First-principles data

Within DD-PBE0 on HSE06 geometries, a gallium–indium defect pair (Ga(Sn)–In(Sn)) in rutile SnO₂ (charge -1, spin 1/2, about Cs symmetry, nucleus: Sn with 6 O at 2.02 to 2.10 Å, 3.77 Å from the atom with the most spin) (remark: the isotropic part lacks core polarization) is found to have a ¹¹⁹Sn isotropic hyperfine parameter of 11.6 MHz and an anisotropic part (A∥ − a)/2 of the ¹¹⁹Sn hyperfine interaction of -0.42 MHz.
Within ωB97M-V//ωB97X-D3(BJ), gas-phase TiCl₃[CH3C(NCH3)2] → TiCl₃ + CH3C(NCH3)2 (Me-amd: N,N'-dimethylacetamidinato) (remark: not checked against measurements) is found to have a D_0 of 3.35 eV.
Within rev-vdW-DF2//r2SCAN+rVV10, the ligand transfer F* + GeCl4 → Cl* + GeFCl3, which hands Cl to a top Si atom (originally bonded to 3 N and 1 F) on β-Si₃N₄(0001) surface terminated with 6.0 F and 6.0 NH per nm² (1.50 nm² supercell) (remark: r2SCAN+rVV10 missed its lab check on barriers) is found to have an activation barrier relative to the adsorbed state of 2.40 eV, an energy of the TS referenced to the separated reactants of 2.06 eV, a reverse activation barrier relative to the adsorbed products of 1.74 eV and an overall barrier including desorption (largest rise from any state to a later one) of 2.40 eV.
gaseous LaCl3(SMe2) (name: trichloro(dimethyl sulfide)lanthanum) was studied in G0W0@ωB97X-D3(BJ)//ωB97X-D3(BJ) (remark: not checked against measurements), where its vertical ionization energy from occupied level 13 (counted from the HOMO, degenerate levels as one) equals 23.4 eV, its vertical ionization energy from occupied level 14 (counted from the HOMO, degenerate levels as one) equals 24.0 eV, its vertical ionization energy from occupied level 15 (counted from the HOMO, degenerate levels as one) equals 26.0 eV and its vertical ionization energy from occupied level 16 (counted from the HOMO, degenerate levels as one) equals 26.8 eV.